Calculated properties

| crystal | symmetry | case | theory | remark | result | experiment |
|---|---|---|---|---|---|---|
| Ir1 Ta1 V2 | P42/mmc | - | r2SCAN+rVV10+SOC | - | computed band gap 0.00 eV | - |
| Cl2 Fr2 K2 O1 | I4/mmm | - | rSCAN | - | formation energy -1.71 eV/atom | - |
| Cd3 Hg1 Te4 | Pm | - | r²SCAN | - | computed smallest direct gap 0.675 eV | Cd0.75Hg0.25Te (alloy, F-43m): optical gap = 1.03 eV (film, electrodeposited, annealed at 300 C, optical absorption) |
| w-BN | - | - | r2SCAN+D4 | - | static dielectric constant 6.8 | BN (phase not stated): static permittivity = 4.2 (ceramic, 298 K) |
| Ge5 Si3 | R3m | - | LDA | - | computed band gap 0.51 eV | - |
| Ti4RhAu3 | I4/mmm | - | optPBE-vdW | - | formation energy -0.44 eV/atom | - |
| YAgSi | P63mc | on the lattice of YAgGe | HSEsol | - | density of states within about 0.2 eV of the Fermi level 0.101 states/eV per atom | - |
| H1 Na2 P1 S4 | P1 | - | LDA | doubtful: it includes the strain energy of another functional's geometry | formation energy -0.73 eV/atom | - |
| elpasolite Cs2NaYCl6 | - | - | HSE06@PBE | - | computed smallest direct gap 6.696 eV | - |
| Ga3AlAsSb3 | Pmm2 | - | GGA-PBEsol | - | volume 27.1 Å³/atom | - |
| MnVSe4 | P2/m | - | PBEsol+SOC | - | density of states within about 0.4 eV of the Fermi level 0.569 states/eV per atom; largest spin moment on one atom 3.046 μB; largest orbital moment on one atom, in size 0.036 μB | - |
| Hf1 Si2 Ta3 | Fmm2 | - | HSE06 | - | computed band gap 0.00 eV | - |